First-principles data

[PBEsol] Ti5CN4 (P-6m2): incompressibility = 264 GPa
[PBEsol] Rb2GaScO4 (P2/m): incompressibility = 108 GPa